DFT results

a Re (10-11)/Ca3BN3 (110) junction was studied in r²SCAN+rVV10 (remark: this method failed a lab check: work of separation), where its work per unit area to separate the interface into two free surfaces equals 2.39 J/m².